Computed values

solution-phase reaction Si(NH2)(NHSiH3)3 + H3PO4 → SiH3(NH2) + Si(NH2)(NHSiH3)2(OP(O)(OH)2) with water as the solvent, 1 M undissociated species in pure water, implicit solvent only by ωB97M-V/SMD//B3LYP-D4 (remark: checked against only a few measurements) -> Gibbs free energy change for the reaction at 25 °C -59.3 kJ/mol, ΔE_elec of reaction -71.2 kJ/mol
HF + SiH2(GeH3)2 → SiH2F(GeH3) + GeH4 (in water), 1 M undissociated species in pure water, implicit solvent only by LC-ωPBE-D3(BJ)/SMD//B3LYP-D4 (remark: checked against only a few measurements; the continuum hydrates HF too weakly) -> Gibbs free energy change for the reaction at 25 °C -81.4 kJ/mol